Simulation summary

SiGe (F-43m) with Mg on 3.12% of the Ge sites (7.3×10²⁰ cm⁻³), ordered alloy, periodic array of neutral dopants, at the undoped r2SCAN lattice, no spin-orbit coupling by DFT (r2SCAN) (remark: not checked against measurements; its carriers are neither clearly free nor bound) -> energy of the conduction valley at L relative to the band edge (undoped host) 0.421 eV, change on doping in the energy of the conduction valley at L relative to the band edge 0.017 eV
surface reaction CCCH₂CH₂CHO_ads → CCCH₂CH₂CO_ads + H_ads on single-crystal Ir(100) by harmonic transition-state theory on RPBE//rev-vdW-DF2 -> log10 of the forward rate constant in s⁻¹ (200 °C) 13.0, log10 of the forward rate constant in s⁻¹ (300 °C) 13.1, log10 of the forward rate constant in s⁻¹ (400 °C) 13.1, log10 of the backward rate constant in s⁻¹ (300 °C, per site at unit coverages) 5.8
the reaction MoOBr2* → MoOBr* + Br* on Si-terminated Mo5Si3(110) by harmonic transition-state theory on r2SCAN+rVV10//rev-vdW-DF2 (remark: the same calculation in rev-vdW-DF2 missed its lab check on barriers) -> log10 of the forward rate constant in s⁻¹ (200 °C) 1.8, log10 of the forward rate constant in s⁻¹ (300 °C) 3.9, log10 of the forward rate constant in s⁻¹ (400 °C) 5.3, log10 of the backward rate constant in s⁻¹ (300 °C, per site at unit coverages) 2.7
Ti₅Si₃(0001) slab with one Mg atom substituted at the Ti site 5.1 Å below its Si/Ti-terminated surface by rev-vdW-DF2 (remark: this method missed its lab check on pure metals) -> substitution energy (Mg taken from solid Mg, Ti returned to solid Ti) 1.35 eV
silicon in No. 227, interstitial Mo at the full screw dislocation core, Burgers vector 1/2⟨110⟩, line along ⟨110⟩, core structure: glide set, reconstructed with a double period, one defect per 15.4 Å of line by DFT (r2SCAN) -> distance from Mo to its nearest atom (in the bulk, charge 0) 2.44 Å, Löwdin charge of Mo (in the bulk, charge 0) 0.10 e, relaxation volume (in the bulk, charge 0) 3.0 Å³
gallium zinc oxide (amorphous, 5 Ga per 1 Zn), O atom (of a hydroxyl; neighbours Ga at 1.99 Å (which has 5 O), Zn at 2.07 Å (5 O), Zn at 2.16 Å (3 O); H at 0.973 Å; 0.97 Å from the defect) at interstitial H (charge -1; as a hydroxyl; nearest metals Zn at 2.5 Å, Ga at 2.5 Å, Zn at 2.6 Å, Ga at 2.8 Å and Ga at 3.0 Å) by DFT (r2SCAN) (remark: such values missed their lab check; a learned potential made the glass; metals trap two of the electrons) -> quadrupole coupling C_Q of ¹⁷O -6.26 MHz, field-gradient asymmetry η 0.22
aqueous acid–base equilibrium [TeCl(OH)₃(H₂O)₂] ⇌ [TeOCl(OH)₂(H₂O)]⁻ + H⁺ + H₂O by ωB97M-V/C-PCM//B3LYP-D4 with no outer waters and a literature proton hydration energy (remark: the same calculation in ωB97M-V/SMD missed its lab check) -> pKa at 25 °C 4.8
Pd5 cluster adsorbed on clean TaC(100), most favorable adsorption geometry found, cluster unreacted with the surface by RPBE (remark: the same calculation in r2SCAN+rVV10 missed its lab check) -> binding energy per atom against isolated adatoms (positive if bound) 0.39 eV, energy to detach one atom as an isolated adatom 0.54 eV, binding energy per atom against free atoms (positive if bound) 3.02 eV, energy to split into adsorbed clusters of 3 and 2 atoms 0.72 eV
zinc oxide, lithium–nitrogen complex (LiZn–NO), lowest formation energy configuration for each q by DFT (r2SCAN) (remark: not checked against measurements) -> lowest principal value of the elastic dipole (positive if it expands the crystal) (charge -1, Fermi level at the valence band top) -2.6 eV, middle principal value of the elastic dipole (positive if it expands the crystal) (charge -1, Fermi level at the valence band top) -1.1 eV, highest principal value of the elastic dipole (positive if it expands the crystal) (charge -1, Fermi level at the valence band top) -1.1 eV
amorphous In-Ga-Zn oxide (In:Ga:Zn = 4:1:1), In atom (bonded to 6 O at 2.11 to 2.29 Å), defect-free, quenched sample 6 by r2SCAN with semicore states (remark: such values missed their lab check, which had only other elements; a learned potential made the glass) -> quadrupole coupling C_Q of ¹¹⁵In 128 MHz
bixbyite-structure In₂O₃(111) surface hydroxylated with 3.4 bridge-bonded OH per nm², reaction O-H* + ZrCp(NMe2)3 → O-Zr(C5H5)(NMe2)2* + HNMe2 (first ligand exchange), 1.78 nm² surface cell by r2SCAN+rVV10 (remark: not checked against measurements) -> adsorption energy before reaction (negative if bound) -1.71 eV, reaction energy (from the separated reactants to the separated products) -0.91 eV, reaction energy (from the separated reactants to the separated products, at the best site found) -2.00 eV, reaction energy (from the separated reactants to the adsorbed products, before desorption) -1.87 eV, desorption energy of the gaseous product 0.96 eV
initially bare Al(111), then modified (added O: 21.8 per nm²), recoil ejection of AlO from the surface, kick along the outward normal to the group AlO as a whole with ligands that it shared with its neighbours, which has 4 Al-Al, 3 Al-O and 2 O-Al bonds to the surface and whose Al lies 0.66 Å below the highest atom, 0.83 nm² cell at 0 K by PBEsol on r2SCAN geometries (remark: the same calculation in r2SCAN missed its lab check on differences between elements' cohesive energies) -> frozen-atom removal energy (to take neutral AlO far away with every atom frozen) 12.68 eV
otherwise H-covered InN(0001)-(2×2) N-adatom surface, reaction SiH3* + H* → SiH4(g) (recombinative desorption) at an adatom and the nearest rest atom (N-SiH3 and In-H), 1.30 nm² surface cell by transition-state theory on HSE06-D3(BJ)//r2SCAN+rVV10 (remark: r2SCAN+rVV10 missed its lab check on barriers; the products lie above the transition state; the reference surface relaxed to a lower form) -> log10 of the rate constant of crossing the barrier in s⁻¹ (400 °C) -9.2, log10 of the rate constant of crossing the barrier in s⁻¹ (550 °C) -5.1, log10 of the rate constant of crossing the barrier in s⁻¹ (700 °C) -2.3
fifth transition state in the aqueous cleavage of the Si-N bond of Si(NH2)2(OH)-NH2 (a cluster model of silicon nitride) by H3PO4 with H3O⁺, 3 further explicit waters, etchant at 1 mol/L, its parts already together, associative path; at this point: Si-N breaks by ωB97M-V/SMD//B3LYP-D4 -> Si-N Wiberg bond order (bond to the leaving group) 0.10, intrinsic atomic orbital charge on the central Si 1.83 e, intrinsic atomic orbital charge on the leaving N -0.85 e
AlI₃ on Al-terminated Al₃Ta(110) with 8.6 Cl atoms per nm² preadsorbed, surface cell area 1.4 nm² by rev-vdW-DF2 (remark: the surface itself rearranges; the layer rearranges into a lower form than its reference; the layer has a lower arrangement that the search missed; may include a further rebuilding of the surface) -> net Bader charge on the adsorbate 0.06 e, work function change on adsorption 0.79 eV, highest harmonic wavenumber of the adsorbate 372 cm-1
Zn2SnO4 in P4122, Co on Sn's site by hybrid DFT (HSE06) (remark: a charge may not be stable; less sure for a partly filled d or f shell; the host's gap may be too narrow; this method missed its lab check) -> transition level above valence band (0/-1) 1.59 eV, transition level below conduction band (0/-1) 1.72 eV
m-Hf₀.₅Zr₀.₅O₂ (1̄11) slab in vacuum (P21/c, 6 cation layers), Hf and Zr in alternate planes, 2×1 cell, bare, doped with 1 Si for Hf per 88 Å² cell, dopants in the second cation layer by LDA on r2SCAN+rVV10 geometries (remark: not checked against measurements) -> solution energy (taking up α-cristobalite and giving off monoclinic HfO2) 2.010 eV per Si, change on doping in the vacuum-level step (face near the dopants minus far face) -0.15 eV
gallium zinc oxide (amorphous, 2 Ga per 1 Zn), O atom (bonded to 2 Ga and 1 Zn; 3.49 Å from the defect) at interstitial H (charge +1; as a hydroxyl; nearest metals Zn at 2.4 Å, Zn at 2.5 Å, Ga at 2.6 Å, Zn at 2.7 Å and Ga at 3.0 Å) by DFT (r2SCAN) (remark: not checked against measurements; a learned potential made the glass; includes a lasting rearrangement of the glass; without the cell's charged background, about 0.2 eV higher per unit of positive charge; with the core hole its sign may differ) -> initial-state O 1s binding-energy shift (relative to its element's mean in the defect-free film) -0.14 eV, initial-state O 1s binding-energy shift (relative to the same atom without the defect) -0.39 eV
substitutional C on the Si site near the SiO₂/4H-SiC(112̄0) interface, site bonded to 3 C + 1 O, 4H-SiC region, 0.9 Å from interface 1 by hybrid DFT (HSE06) (remark: one site in one model) -> net spin moment (charge state +2) 0.00 μB, length of the C atom's shortest bond, to O (charge state +2) 1.297 Å, intrinsic atomic orbital (IAO) charge of the C atom (charge state +2) 0.40 e
monoclinic hafnia in No. 14, carbon–silicon complex (CO–SiHf), at the O site with 4 Hf neighbors (average distance 2.20 Å), spin moment 0 μB in the +2 charge state and 1 μB in the +1 charge state, with the +2 charge state in a metastable structure by hybrid DFT (HSE06) (remark: it has rearranged away from the named sites; one charge is never the lowest (negative U); such values missed their lab check) -> emission width at 0 K (electron capture at charge +2) 0.55 eV
hydroxylated monoclinic ZrO2(-111), with 4.5 bridging OH per nm², C atom (bonded to 3 H and C; C-C 1.54 Å; one of 2 alike) of intact adsorbed AlEt3, coverage 0.75 per nm² by r2SCAN ΔSCF on r2SCAN+rVV10 geometries (remark: its lab check passed, but had no case like this; a bond of the surface opens) -> core-level C 1s binding energy (from the vacuum level of the adsorbate-free surface, calibrated to one measured line) 289.09 eV
vanadium nitride in No. 187, vacancy-assisted platinum migration, N-site species + V_N pair, chemical-potential range cut off by elemental precipitation or spontaneous vacancies, stability against other compounds not imposed by optB86b-vdW on r2SCAN geometries (remark: the same calculation in r2SCAN missed its lab check; may not be converged with the cell's size; an upper bound; diffusion in real samples may be far faster) -> activation energy of diffusion with equilibrium vacancies (V-rich) 3.54 eV, activation energy of diffusion with equilibrium vacancies (N-rich) 6.27 eV
MeOH adsorbed on fluorinated α-Al2O3(0001), with 5.1 terminal F and 5.1 bridging F per nm², coverage 0.73 per nm², intact by ωB97M-V//r2SCAN+rVV10 (remark: not checked against measurements; a bond of the surface opens) -> adsorption energy (negative if bound) -1.59 eV
Ti(0001) with 7.6×10¹⁴ F/cm² on its terrace, etch step *TiF3 + *F → TiF4(g) (the Ti is an adatom, and takes F from the terrace), 1.19 nm² surface cell by r2SCAN+rVV10 (remark: not checked against measurements; a higher saddle may lie on the way; r2SCAN+rVV10's magnetism here may be an artefact) -> activation barrier 0.87 eV, reverse barrier (from the adsorbed products) 0.39 eV, overall barrier (largest rise from any state to a later one, desorption included) 4.45 eV